DFT results

When Sc3GaO (space group #194) is calculated with HSE, the computed electronic band gap is 0.0 eV. We ran HSE on MgNi3Ag2 (space group #164) (lattice parameters set to MgPd3Ag2 values) (remark: without LO-TO splitting) and found that its highest Γ-point phonon frequency is 203 cm⁻¹. When LaAuAlSi2 (space group I4mm) is calculated with HSE, the computed electronic band gap is 0.0 eV. When MgZnSSe (space group P63mc) (at 2 GPa) is calculated with r²SCAN, the computed Eg (direct) is 2.709 eV. When WRuCoIr (space group #47) is calculated with PET-OMat-S (machine-learned potential), the ΔEf is -0.1 eV/atom. We ran r2SCAN+SOC on SrYRu2Si2 (space group #99) (lattice parameters set to LaYRu2Si2 values) and found that its average DOS within approximately ±0.2 eV of the Fermi level is 0.654 states/eV per atom. We ran DFT-LDA on Ca4Bi6O13 (space group #38) and found that its conduction-band effective mass is 0.37 mₑ. When Nb6C2ON3 (space group Cm) (-1.2% biaxial strain in the (001) plane) is calculated with r²SCAN, the average DOS within approximately ±0.4 eV of the Fermi level is 0.146 states/eV per atom, the strain-induced change in total energy is 5.933 meV per atom and the average in-plane normal stress (+ tensile, − compressive) is -6.921 GPa. When Co9AlGa2 (space group #71) is calculated with SevenNet-0 (machine-learned potential), the highest phonon frequency at q = 0 for the cell used in the calculation is 313.4 cm⁻¹ and the energy relative to the composition-weighted average of Co3Al and Co3Ga in their Fm-3m forms is -5.562 meV per atom. When HgAl2PbBr4 (space group #12) is calculated with PET-OMat-S (machine-learned potential), the volume is 34 Å³/atom. We ran mBJ on Cs3SO4F (space group P-43m) and found that its conduction-band effective mass is 0.99 mₑ. When CsAgSi2 (space group #131) is calculated with vdW-DF2, the conduction-band effective mass is 0.32 mₑ.